Computed values

Compound & Symmetry & Theory & Average Bader charge of Sr [e] & Average Bader charge of Pd [e] & Average Bader charge of Ga [e] \\
\hline
Sr$_{2}$Pd$_{5}$Ga$_{3}$ & Ibam, no. 72 & DFT (r2SCAN) & 1.43 & -0.73 & 0.27 \\